Simulation summary

r2SCAN+SOC predicts that Ge substituting for Al (next to 6 Al, 3 Hf and 3 Nb) in Hf3NbAl2C2 (space group P3m1) (1 in 8) has a density of states N(E) averaged over approximately EF ± 0.4 eV of 0.297 states/eV per atom.
r2SCAN gives tetragonal Zr₂Cu(110) surface (thickness t = 11.3 Å) a density of states N(E) averaged over approximately EF ± 0.2 eV of 0.959 states/eV per atom.
vdW-DF3-opt2 gives the (10-10) surface of NaICl2 (space group P63/mmc) (7.6 Å film) (remark: doubtful: it includes the strain energy of another functional's geometry) a surface formation energy of 0.2 J/m^2.
PBEsol predicts that S substituting for Bi in Ba2ZnBi2 (space group C2/c) (1 in 12) has an energy of substitution of -1.0 eV.
PBEsol gives KRhF₆ (space group R3̄, rhombohedral) a density of states N(E) averaged over approximately EF ± 0.2 eV of 0.847 states/eV per atom, a spin polarization near the Fermi level of -99.99 % and a largest atomic spin magnetic moment of 1.026 Bohr magnetons.
TM gives Zr2VAl3 (space group R-3m) a density of states N(E) averaged over approximately EF ± 0.4 eV of 0.889 states/eV per atom.
PBEsol+SOC predicts that a sheet of Zr3VS8 (space group R-3m) (1 layer) has a density of states N(E) averaged over approximately EF ± 0.2 eV of 0.397 states/eV per atom, a largest atomic spin magnetic moment of 1.010 Bohr magnetons and a magnitude of the largest atomic orbital magnetic moment of 0.027 Bohr magnetons.
WC predicts that selenium at the fluorine position in KBrF₄ (space group I4/mcm, tetragonal) (substituted fraction x = 1/16) has a total spin moment ms of the cell of 1 Bohr magnetons and a largest atomic spin magnetic moment of 0.730 Bohr magnetons.
LDA gives Te substituting for S (site 1 of 2) in Cd5S3Se2 (space group Cm) (1 in 9) a theoretical width of the largest electronic gap close to EF of 0.614 eV and a theoretical energy gap between occupied and unoccupied states of 0.614 eV.
RPA@r2SCAN predicts that PdPt2Al (space group P4/mmm) has a Pt₃Al–Pd₃Al mixing energy (Pm3̄m endmembers as reference) of -2.993 meV/atom.
AM05 gives a neutral hydrogen interstitial in Mg₁₀LaPd₂ (space group P1̄, triclinic) (vs. pure elements, 26 atoms/cell) (remark: doubtful: it includes the strain energy of another functional's geometry) a ΔEf of -0.3 eV.
PBEsol predicts that YbCdSn (space group P6̄2m, hexagonal) has a density of states N(E) averaged over approximately EF ± 0.2 eV of 0.756 states/eV per atom.